Relaxed structures from a DFT study of Rh on Ir's site at the 1/2⟨110⟩ edge dislocation in Ir (Fm-3m)

They can include metastable forms and reference structures, such as a clean host or a free molecule. Learned potentials proposed many of the starting structures, and made any amorphous part.

The defect in the dipole's cell (Ir743Rh), relaxed in PBEsol with the first 502 atoms held:
744
Lattice="42.242 0 0 0.0701 26.5451 2.3458 0 0 9.383" pbc="T T T"
Ir 19.674 1.133 0.743
Ir 16.853 1.278 0.72
Ir 14.026 1.4 0.69
Ir 28.224 7.383 0.734
Ir 30.926 7.353 0.733
Ir 33.63 7.372 0.733
Ir 36.332 7.435 0.734
Ir 25.526 7.457 0.736
Ir 39.026 7.532 0.736
Ir 22.84 7.565 0.741
Ir 41.702 7.654 0.747
Ir 30.897 0.72 0.81
Ir 33.708 0.748 0.805
Ir 28.086 0.762 0.802
Ir 36.507 0.834 0.788
Ir 25.286 0.861 0.784
Ir 22.484 0.992 0.763
Ir 39.303 0.955 0.769
Ir 42.103 1.085 0.75
Ir 20.177 7.7 0.76
Ir 2.107 7.796 0.775
Ir 17.555 7.863 0.803
Ir 4.707 7.96 0.83
Ir 7.276 8.044 0.896
Ir 9.841 8.022 0.949
Ir 12.414 8.031 0.931
Ir 14.977 8.009 0.867
Ir 6.8 3.602 1.431
Ir 9.733 3.622 1.377
Ir 12.665 3.618 1.392
Ir 26.747 3.003 1.547
Ir 23.969 3.109 1.533
Ir 37.836 3.08 1.538
Ir 21.181 3.238 1.515
Ir 40.616 3.198 1.523
Ir 1.162 3.329 1.503
Ir 18.383 3.382 1.49
Ir 3.962 3.468 1.474
Ir 15.565 3.534 1.456
Ir 26.924 9.634 1.507
Ir 29.598 9.582 1.502
Ir 32.273 9.576 1.502
Ir 34.949 9.616 1.505
Ir 24.257 9.728 1.515
Ir 37.622 9.698 1.511
Ir 40.283 9.813 1.522
Ir 0.686 9.95 1.541
Ir 21.604 9.854 1.529
Ir 32.251 16.246 1.454
Ir 27.051 16.293 1.478
Ir 29.657 16.252 1.456
Ir 34.857 16.272 1.474
Ir 24.436 16.409 1.514
Ir 37.472 16.372 1.509
Ir 21.813 16.566 1.547
Ir 29.52 2.937 1.554
Ir 32.292 2.931 1.555
Ir 35.063 2.984 1.55
Ir 18.97 10.005 1.554
Ir 13.737 10.248 1.623
Ir 16.351 10.158 1.589
Ir 19.172 16.71 1.567
Ir 8.284 5.759 2.011
Ir 11.192 5.761 1.983
Ir 14.15 5.728 2.069
Ir 30.959 18.503 2.138
Ir 17.116 5.632 2.23
Ir 5.264 5.703 2.182
Ir 25.824 18.547 2.247
Ir 28.391 18.484 2.179
Ir 33.528 18.474 2.174
Ir 36.094 18.517 2.24
Ir 30.916 5.138 2.314
Ir 25.435 5.249 2.306
Ir 28.178 5.171 2.312
Ir 33.652 5.159 2.313
Ir 36.393 5.227 2.308
Ir 39.138 5.327 2.3
Ir 22.684 5.359 2.296
Ir 41.892 5.447 2.288
Ir 19.923 5.49 2.277
Ir 2.424 5.579 2.26
Ir 28.289 11.823 2.272
Ir 30.942 11.795 2.265
Ir 33.597 11.81 2.27
Ir 25.635 11.898 2.285
Ir 36.253 11.873 2.282
Ir 22.99 12.017 2.301
Ir 38.904 11.98 2.296
Ir 20.355 12.164 2.323
Ir 23.235 18.714 2.306
Ir 20.597 18.867 2.339
Ir 21.048 25.434 2.341
Ir 18.241 25.573 2.321
Ir 17.726 12.317 2.352
Ir 29.523 25.076 2.418
Ir 32.396 25.071 2.42
Ir 35.229 25.132 2.395
Ir 26.69 25.154 2.39
Ir 23.864 25.29 2.364
Ir 38.052 25.254 2.368
Ir 29.635 14.025 3.025
Ir 32.262 14.019 3.023
Ir 27.004 14.073 3.048
Ir 34.894 14.053 3.044
Ir 26.686 0.806 3.139
Ir 35.109 0.785 3.143
Ir 23.885 0.924 3.119
Ir 37.904 0.892 3.124
Ir 40.702 1.019 3.105
Ir 21.08 1.062 3.099
Ir 18.266 1.205 3.077
Ir 15.44 1.345 3.052
Ir 26.874 7.415 3.08
Ir 29.575 7.362 3.079
Ir 32.278 7.357 3.079
Ir 34.981 7.399 3.079
Ir 24.181 7.507 3.083
Ir 37.68 7.48 3.08
Ir 21.505 7.63 3.094
Ir 40.367 7.59 3.086
Ir 0.788 7.722 3.104
Ir 18.86 7.777 3.123
Ir 3.413 7.877 3.145
Ir 37.529 14.145 3.074
Ir 24.372 14.179 3.08
Ir 21.742 14.33 3.109
Ir 19.109 14.479 3.132
Ir 19.435 21.139 3.143
Ir 29.49 0.733 3.153
Ir 32.305 0.725 3.155
Ir 16.264 7.949 3.179
Ir 5.994 8.019 3.209
Ir 13.695 8.034 3.247
Ir 36.879 20.834 3.233
Ir 25.017 20.865 3.222
Ir 22.2 21.005 3.166
Ir 8.557 8.041 3.273
Ir 11.129 8.018 3.297
Ir 28.017 20.781 3.396
Ir 33.872 20.767 3.407
Ir 30.95 20.757 3.455
Ir 8.262 3.624 3.741
Ir 11.193 3.619 3.722
Ir 19.783 3.308 3.849
Ir 2.56 3.398 3.836
Ir 5.374 3.54 3.803
Ir 16.979 3.456 3.82
Ir 14.134 3.597 3.773
Ir 28.261 9.602 3.85
Ir 30.936 9.573 3.847
Ir 33.611 9.59 3.849
Ir 30.954 16.247 3.798
Ir 25.744 16.341 3.842
Ir 28.356 16.264 3.81
Ir 33.552 16.252 3.807
Ir 36.164 16.313 3.837
Ir 30.906 2.926 3.9
Ir 28.134 2.964 3.897
Ir 33.677 2.951 3.899
Ir 36.449 3.028 3.89
Ir 25.36 3.052 3.886
Ir 39.225 3.137 3.877
Ir 22.576 3.172 3.871
Ir 42.009 3.262 3.859
Ir 25.59 9.676 3.856
Ir 36.286 9.652 3.853
Ir 22.928 9.787 3.867
Ir 38.954 9.752 3.861
Ir 20.285 9.927 3.886
Ir 41.608 9.879 3.876
Ir 17.659 10.085 3.916
Ir 38.783 16.446 3.872
Ir 23.126 16.487 3.878
Ir 20.495 16.641 3.904
Ir 17.845 16.773 3.92
Ir 20.944 23.258 3.926
Ir 18.154 23.39 3.906
Ir 15.043 10.213 3.953
Ir 35.338 22.936 3.996
Ir 26.57 22.961 3.989
Ir 23.743 23.113 3.952
Ir 38.165 23.075 3.957
Ir 29.488 22.9 4.053
Ir 32.415 22.896 4.056
Ir 9.744 5.763 4.33
Ir 6.777 5.737 4.43
Ir 12.648 5.752 4.35
Ir 15.676 5.691 4.517
Ir 29.673 18.494 4.498
Ir 32.246 18.492 4.493
Ir 24.061 5.301 4.647
Ir 37.765 5.274 4.65
Ir 21.305 5.423 4.634
Ir 40.514 5.385 4.641
Ir 1.031 5.513 4.623
Ir 3.833 5.646 4.58
Ir 18.526 5.561 4.604
Ir 29.616 11.803 4.613
Ir 32.269 11.797 4.612
Ir 34.925 11.836 4.621
Ir 26.962 11.855 4.624
Ir 37.58 11.921 4.634
Ir 24.311 11.953 4.638
Ir 27.109 18.498 4.558
Ir 34.81 18.48 4.551
Ir 24.535 18.626 4.624
Ir 37.382 18.587 4.618
Ir 29.547 5.148 4.66
Ir 32.284 5.142 4.66
Ir 26.807 5.205 4.655
Ir 35.022 5.188 4.657
Ir 40.225 12.045 4.651
Ir 21.671 12.089 4.657
Ir 19.04 12.241 4.683
Ir 16.41 12.382 4.713
Ir 21.922 18.794 4.672
Ir 19.265 18.933 4.693
Ir 25.277 25.217 4.721
Ir 36.641 25.188 4.726
Ir 39.46 25.323 4.703
Ir 22.454 25.363 4.698
Ir 19.644 25.504 4.677
Ir 16.84 25.638 4.656
Ir 28.104 25.104 4.752
Ir 30.959 25.069 4.769
Ir 33.817 25.09 4.755
Ir 19.675 1.132 5.434
Ir 42.103 1.085 5.442
Ir 16.853 1.279 5.411
Ir 14.027 1.4 5.381
Ir 28.224 7.383 5.425
Ir 30.926 7.353 5.424
Ir 33.63 7.372 5.425
Ir 36.332 7.435 5.425
Ir 25.526 7.457 5.427
Ir 39.026 7.532 5.428
Ir 22.84 7.565 5.433
Ir 41.702 7.653 5.439
Ir 28.32 14.043 5.38
Ir 30.949 14.017 5.367
Ir 33.577 14.03 5.377
Ir 25.687 14.118 5.41
Ir 36.212 14.091 5.404
Ir 38.845 14.211 5.434
Ir 23.057 14.252 5.441
Ir 30.897 0.719 5.501
Ir 33.708 0.748 5.496
Ir 28.086 0.762 5.494
Ir 36.507 0.834 5.479
Ir 25.286 0.861 5.475
Ir 22.484 0.992 5.455
Ir 39.303 0.955 5.46
Ir 20.177 7.7 5.451
Ir 2.107 7.796 5.467
Ir 17.555 7.863 5.494
Ir 4.706 7.96 5.521
Ir 20.427 14.406 5.467
Ir 17.789 14.546 5.487
Ir 23.603 20.935 5.532
Ir 38.296 20.897 5.538
Ir 20.814 21.075 5.497
Ir 18.057 21.2 5.483
Ir 7.276 8.044 5.588
Ir 9.841 8.022 5.641
Ir 12.414 8.031 5.622
Ir 14.977 8.009 5.559
Ir 26.485 20.814 5.643
Ir 35.393 20.793 5.664
Ir 29.5 20.763 5.789
Ir 32.4 20.757 5.793
Ir 15.564 3.534 6.148
Ir 6.8 3.602 6.122
Ir 9.733 3.622 6.068
Ir 12.665 3.618 6.084
Ir 32.252 16.246 6.146
Ir 29.657 16.252 6.147
Ir 29.52 2.937 6.245
Ir 32.292 2.931 6.246
Ir 26.747 3.003 6.238
Ir 35.063 2.984 6.241
Ir 23.969 3.109 6.225
Ir 37.836 3.08 6.229
Ir 21.181 3.238 6.207
Ir 40.616 3.198 6.214
Ir 1.162 3.329 6.194
Ir 18.384 3.381 6.181
Ir 3.962 3.468 6.166
Ir 26.924 9.634 6.198
Ir 29.598 9.582 6.194
Ir 32.273 9.576 6.193
Ir 34.949 9.616 6.197
Ir 24.257 9.728 6.206
Ir 37.622 9.698 6.203
Ir 40.283 9.813 6.213
Ir 0.686 9.95 6.232
Ir 21.604 9.854 6.221
Ir 18.97 10.005 6.245
Ir 27.051 16.293 6.17
Ir 34.857 16.272 6.165
Ir 24.436 16.409 6.206
Ir 37.472 16.372 6.201
Ir 21.813 16.566 6.238
Ir 13.737 10.248 6.314
Ir 16.351 10.158 6.28
Ir 19.172 16.71 6.259
Ir 25.15 23.037 6.315
Ir 36.757 23.004 6.319
Ir 22.343 23.187 6.283
Ir 19.548 23.326 6.261
Ir 28.011 22.911 6.367
Ir 30.954 22.9 6.408
Ir 33.889 22.899 6.375
Ir 8.284 5.759 6.702
Ir 11.192 5.761 6.675
Ir 14.15 5.728 6.76
Ir 30.959 18.503 6.829
Ir 17.116 5.632 6.922
Ir 5.264 5.703 6.873
Ir 25.824 18.547 6.938
Ir 28.391 18.484 6.871
Ir 33.528 18.475 6.865
Ir 36.094 18.518 6.931
Ir 30.916 5.138 7.006
Ir 25.435 5.249 6.998
Ir 28.178 5.17 7.004
Ir 33.652 5.159 7.005
Ir 36.393 5.227 7
Ir 39.138 5.327 6.992
Ir 22.684 5.359 6.987
Ir 41.892 5.447 6.98
Ir 19.923 5.49 6.968
Ir 2.424 5.579 6.952
Ir 28.289 11.823 6.963
Ir 30.942 11.795 6.957
Ir 33.597 11.81 6.962
Ir 25.635 11.898 6.976
Ir 36.253 11.873 6.973
Ir 22.99 12.017 6.993
Ir 38.904 11.98 6.988
Ir 20.355 12.164 7.015
Ir 17.726 12.317 7.043
Ir 23.235 18.714 6.997
Ir 20.597 18.867 7.031
Ir 21.048 25.434 7.033
Ir 18.241 25.573 7.013
Ir 29.523 25.076 7.109
Ir 32.396 25.071 7.111
Ir 35.229 25.132 7.087
Ir 26.691 25.154 7.082
Ir 23.864 25.29 7.055
Ir 38.052 25.254 7.06
Ir 15.44 1.345 7.743
Ir 29.635 14.025 7.717
Ir 32.262 14.019 7.715
Ir 27.004 14.073 7.74
Ir 34.894 14.053 7.735
Ir 29.49 0.733 7.845
Ir 32.305 0.726 7.846
Ir 26.686 0.806 7.831
Ir 35.109 0.785 7.834
Ir 23.885 0.924 7.811
Ir 37.904 0.892 7.816
Ir 40.702 1.019 7.797
Ir 21.08 1.062 7.791
Ir 18.266 1.205 7.769
Ir 26.874 7.415 7.772
Ir 29.575 7.362 7.77
Ir 32.278 7.357 7.77
Ir 34.981 7.399 7.771
Ir 24.181 7.507 7.775
Ir 37.68 7.48 7.772
Ir 21.505 7.63 7.786
Ir 40.367 7.59 7.777
Ir 0.788 7.722 7.796
Ir 18.86 7.777 7.815
Ir 3.413 7.877 7.837
Ir 37.529 14.145 7.766
Ir 24.372 14.179 7.771
Ir 21.742 14.33 7.801
Ir 19.109 14.479 7.824
Ir 19.435 21.139 7.835
Ir 16.264 7.949 7.87
Ir 5.994 8.019 7.9
Ir 13.695 8.034 7.938
Ir 36.879 20.834 7.925
Ir 25.017 20.865 7.913
Ir 22.2 21.005 7.857
Ir 8.558 8.041 7.964
Ir 11.129 8.018 7.988
Ir 28.017 20.781 8.088
Ir 30.95 20.757 8.147
Ir 33.872 20.767 8.099
Ir 8.262 3.625 8.433
Ir 11.194 3.619 8.413
Ir 19.783 3.308 8.541
Ir 2.56 3.398 8.527
Ir 5.374 3.54 8.494
Ir 16.979 3.456 8.511
Ir 14.134 3.597 8.465
Ir 28.261 9.602 8.542
Ir 30.935 9.573 8.539
Ir 33.611 9.59 8.54
Ir 25.59 9.676 8.547
Ir 36.286 9.652 8.545
Ir 30.954 16.247 8.49
Ir 25.744 16.341 8.533
Ir 28.356 16.264 8.501
Ir 33.552 16.252 8.499
Ir 36.164 16.312 8.528
Ir 30.906 2.926 8.592
Ir 28.134 2.964 8.589
Ir 33.677 2.951 8.591
Ir 36.449 3.028 8.582
Ir 25.359 3.052 8.578
Ir 39.225 3.137 8.568
Ir 22.576 3.172 8.562
Ir 42.009 3.262 8.551
Ir 22.928 9.787 8.558
Ir 38.954 9.752 8.553
Ir 20.285 9.927 8.577
Ir 41.608 9.879 8.567
Ir 17.659 10.085 8.608
Ir 15.043 10.213 8.644
Ir 38.783 16.446 8.564
Ir 23.126 16.487 8.569
Ir 20.495 16.641 8.596
Ir 17.845 16.773 8.612
Ir 23.743 23.113 8.644
Ir 38.165 23.075 8.649
Ir 20.944 23.258 8.617
Ir 18.154 23.39 8.598
Ir 29.487 22.9 8.744
Ir 32.415 22.896 8.747
Ir 35.338 22.936 8.687
Ir 26.57 22.961 8.68
Ir 9.744 5.764 9.022
Ir 12.648 5.752 9.041
Ir 6.776 5.737 9.122
Ir 15.676 5.691 9.209
Ir 27.109 18.498 9.25
Ir 29.673 18.494 9.189
Ir 32.246 18.492 9.185
Ir 34.81 18.48 9.243
Ir 26.807 5.205 9.347
Ir 35.022 5.188 9.348
Ir 24.061 5.301 9.339
Ir 37.765 5.274 9.342
Ir 21.305 5.423 9.326
Ir 40.515 5.385 9.332
Ir 1.031 5.513 9.315
Ir 3.833 5.646 9.271
Ir 18.526 5.561 9.295
Ir 29.616 11.803 9.304
Ir 32.269 11.797 9.303
Ir 34.925 11.836 9.313
Ir 26.962 11.855 9.315
Ir 37.58 11.921 9.326
Ir 24.311 11.953 9.33
Ir 40.225 12.045 9.342
Ir 21.671 12.089 9.349
Ir 24.535 18.626 9.316
Ir 37.382 18.586 9.31
Ir 16.84 25.638 9.348
Ir 29.547 5.148 9.351
Ir 32.284 5.142 9.352
Ir 19.04 12.241 9.374
Ir 16.41 12.382 9.404
Ir 21.922 18.794 9.363
Ir 19.265 18.933 9.385
Ir 28.104 25.105 9.444
Ir 33.817 25.09 9.447
Ir 25.277 25.217 9.413
Ir 36.641 25.188 9.417
Ir 39.46 25.323 9.395
Ir 22.454 25.363 9.389
Ir 19.644 25.504 9.369
Ir 30.959 25.069 9.461
Ir 28.32 14.043 10.071
Ir 30.949 14.017 10.059
Ir 33.577 14.03 10.068
Ir 25.687 14.118 10.101
Ir 36.212 14.091 10.096
Ir 38.845 14.211 10.126
Ir 23.057 14.252 10.132
Ir 20.427 14.406 10.159
Ir 17.789 14.546 10.179
Ir 23.603 20.935 10.224
Ir 38.296 20.897 10.23
Ir 20.814 21.075 10.189
Ir 18.057 21.2 10.175
Ir 26.485 20.814 10.335
Ir 35.392 20.793 10.356
Ir 29.5 20.763 10.481
Ir 32.401 20.757 10.484
Ir 25.15 23.037 11.006
Ir 36.757 23.004 11.011
Ir 22.343 23.187 10.975
Ir 19.548 23.326 10.952
Ir 28.011 22.911 11.059
Ir 30.954 22.9 11.099
Ir 33.889 22.899 11.067
Ir 2.668 1.22 0.73
Ir 5.489 1.352 0.707
Ir 8.315 1.439 0.677
Ir 11.181 1.449 0.669
Ir 40.096 16.522 1.542
Ir 3.313 10.1 1.57
Ir 5.931 10.223 1.606
Ir 8.541 10.271 1.632
Ir 11.136 10.272 1.638
Ir 0.492 16.664 1.564
Ir 3.149 16.788 1.577
Ir 16.513 16.828 1.579
Ir 5.818 16.88 1.584
Ir 8.493 16.936 1.589
Ir 11.168 16.946 1.59
Ir 13.843 16.909 1.586
Ir 41.545 12.115 2.315
Ir 1.937 12.261 2.339
Ir 38.679 18.672 2.3
Ir 41.314 18.822 2.337
Ir 40.864 25.39 2.347
Ir 1.424 25.523 2.328
Ir 4.221 25.648 2.309
Ir 7.017 25.749 2.291
Ir 15.44 25.696 2.3
Ir 9.823 25.798 2.282
Ir 12.638 25.779 2.285
Ir 4.569 12.395 2.368
Ir 15.094 12.433 2.383
Ir 7.204 12.476 2.398
Ir 9.835 12.502 2.414
Ir 12.462 12.49 2.409
Ir 1.741 18.95 2.352
Ir 17.926 18.994 2.352
Ir 4.427 19.055 2.357
Rh 7.128 19.131 2.358
Ir 15.233 19.091 2.356
Ir 9.832 19.166 2.358
Ir 12.532 19.152 2.358
Ir 6.901 1.405 3.036
Ir 12.611 1.437 3.023
Ir 9.741 1.45 3.015
Ir 1.263 1.153 3.087
Ir 4.078 1.289 3.065
Ir 40.161 14.284 3.102
Ir 0.554 14.43 3.125
Ir 3.197 14.562 3.144
Ir 16.465 14.605 3.149
Ir 0.226 21.094 3.146
Ir 2.98 21.211 3.135
Ir 5.723 21.307 3.127
Ir 13.938 21.339 3.125
Ir 16.682 21.254 3.132
Ir 8.464 21.369 3.123
Ir 11.199 21.379 3.122
Ir 5.849 14.661 3.157
Ir 8.505 14.716 3.168
Ir 11.158 14.724 3.171
Ir 13.812 14.688 3.163
Ir 39.701 20.963 3.17
Ir 2.001 10.024 3.9
Ir 4.623 10.17 3.934
Ir 41.413 16.595 3.9
Ir 1.819 16.729 3.917
Ir 4.486 16.842 3.925
Ir 7.155 16.912 3.934
Ir 9.828 16.949 3.933
Ir 12.506 16.933 3.934
Ir 15.179 16.873 3.929
Ir 40.963 23.214 3.93
Ir 1.507 23.342 3.911
Ir 4.288 23.456 3.896
Ir 7.058 23.547 3.885
Ir 15.374 23.501 3.892
Ir 9.828 23.59 3.882
Ir 12.601 23.575 3.883
Ir 7.237 10.257 3.967
Ir 9.84 10.274 3.983
Ir 12.435 10.265 3.979
Ir 5.619 25.703 4.646
Ir 14.04 25.745 4.637
Ir 8.418 25.781 4.631
Ir 11.23 25.796 4.627
Ir 0.62 12.188 4.672
Ir 3.253 12.332 4.699
Ir 5.886 12.443 4.729
Ir 13.777 12.469 4.744
Ir 39.991 18.75 4.668
Ir 0.402 18.889 4.692
Ir 3.083 19.006 4.702
Ir 16.581 19.047 4.701
Ir 5.777 19.097 4.704
Ir 13.885 19.127 4.703
Ir 8.48 19.154 4.704
Ir 11.181 19.165 4.705
Ir 42.266 25.457 4.683
Ir 2.824 25.585 4.664
Ir 8.52 12.495 4.755
Ir 11.148 12.501 4.76
Ir 2.668 1.22 5.421
Ir 5.489 1.352 5.398
Ir 8.315 1.439 5.369
Ir 11.18 1.449 5.36
Ir 41.478 14.357 5.46
Ir 1.874 14.498 5.481
Ir 4.521 14.617 5.496
Ir 7.177 14.696 5.508
Ir 9.832 14.725 5.517
Ir 12.485 14.712 5.514
Ir 15.14 14.651 5.502
Ir 41.089 21.03 5.501
Ir 1.604 21.155 5.486
Ir 4.352 21.263 5.476
Ir 7.094 21.339 5.466
Ir 15.309 21.301 5.474
Ir 9.831 21.38 5.467
Ir 12.568 21.366 5.469
Ir 40.095 16.521 6.233
Ir 2.897 23.403 6.249
Ir 16.763 23.45 6.244
Ir 5.673 23.507 6.236
Ir 13.987 23.544 6.232
Ir 8.443 23.577 6.228
Ir 11.215 23.592 6.228
Ir 3.313 10.1 6.262
Ir 5.931 10.223 6.297
Ir 8.54 10.271 6.324
Ir 11.136 10.272 6.33
Ir 0.492 16.664 6.255
Ir 3.149 16.787 6.268
Ir 16.514 16.827 6.271
Ir 5.818 16.881 6.276
Ir 8.493 16.936 6.28
Ir 11.169 16.945 6.281
Ir 13.843 16.909 6.277
Ir 39.565 23.145 6.288
Ir 0.115 23.28 6.266
Ir 41.545 12.115 7.007
Ir 1.937 12.261 7.031
Ir 38.68 18.672 6.992
Ir 41.313 18.822 7.028
Ir 1.739 18.95 7.044
Ir 17.926 18.994 7.044
Ir 4.43 19.056 7.048
Ir 7.128 19.131 7.049
Ir 15.234 19.091 7.048
Ir 9.829 19.166 7.049
Ir 12.534 19.152 7.049
Ir 40.864 25.39 7.038
Ir 1.424 25.522 7.02
Ir 4.221 25.648 7.001
Ir 7.017 25.747 6.984
Ir 15.441 25.696 6.992
Ir 9.823 25.798 6.973
Ir 12.637 25.779 6.976
Ir 4.569 12.395 7.059
Ir 15.094 12.433 7.075
Ir 7.204 12.478 7.088
Ir 9.835 12.503 7.106
Ir 12.462 12.49 7.101
Ir 6.901 1.405 7.728
Ir 12.611 1.436 7.714
Ir 9.741 1.451 7.707
Ir 1.263 1.153 7.778
Ir 4.078 1.289 7.756
Ir 40.161 14.284 7.794
Ir 0.554 14.43 7.817
Ir 3.196 14.561 7.835
Ir 16.466 14.605 7.841
Ir 5.849 14.661 7.849
Ir 0.226 21.094 7.837
Ir 2.979 21.212 7.827
Ir 5.724 21.306 7.819
Ir 13.937 21.339 7.817
Ir 16.682 21.254 7.824
Ir 8.463 21.368 7.814
Ir 11.199 21.38 7.814
Ir 8.504 14.716 7.86
Ir 11.159 14.724 7.862
Ir 13.813 14.688 7.854
Ir 39.701 20.964 7.861
Ir 2.001 10.024 8.591
Ir 4.623 10.171 8.625
Ir 41.413 16.594 8.592
Ir 1.818 16.729 8.609
Ir 4.482 16.839 8.619
Ir 7.156 16.917 8.628
Ir 9.831 16.946 8.627
Ir 12.506 16.933 8.626
Ir 15.18 16.873 8.62
Ir 40.962 23.214 8.622
Ir 1.508 23.342 8.602
Ir 4.286 23.458 8.588
Ir 7.058 23.546 8.578
Ir 15.374 23.501 8.583
Ir 9.83 23.592 8.574
Ir 12.601 23.575 8.575
Ir 7.238 10.257 8.659
Ir 9.84 10.275 8.675
Ir 12.435 10.264 8.67
Ir 5.619 25.703 9.337
Ir 14.04 25.744 9.329
Ir 8.418 25.781 9.322
Ir 11.231 25.798 9.319
Ir 0.62 12.188 9.364
Ir 3.253 12.334 9.391
Ir 5.887 12.443 9.42
Ir 8.52 12.495 9.446
Ir 13.777 12.469 9.436
Ir 39.991 18.75 9.36
Ir 0.402 18.888 9.383
Ir 3.083 19.006 9.392
Ir 16.582 19.047 9.392
Ir 5.776 19.098 9.394
Ir 13.885 19.127 9.394
Ir 8.48 19.154 9.394
Ir 11.181 19.165 9.394
Ir 42.266 25.457 9.375
Ir 2.823 25.586 9.356
Ir 11.147 12.503 9.452
Ir 41.478 14.357 10.152
Ir 1.874 14.498 10.172
Ir 4.522 14.619 10.188
Ir 7.177 14.694 10.201
Ir 9.831 14.728 10.209
Ir 12.485 14.712 10.205
Ir 15.139 14.652 10.193
Ir 41.089 21.03 10.192
Ir 1.604 21.155 10.177
Ir 4.356 21.26 10.17
Ir 7.094 21.344 10.161
Ir 15.309 21.301 10.165
Ir 9.827 21.377 10.162
Ir 12.567 21.365 10.161
Ir 2.898 23.402 10.941
Ir 16.763 23.449 10.936
Ir 5.673 23.507 10.928
Ir 13.987 23.544 10.923
Ir 8.444 23.577 10.92
Ir 11.214 23.591 10.92
Ir 39.565 23.145 10.979
Ir 0.115 23.28 10.957
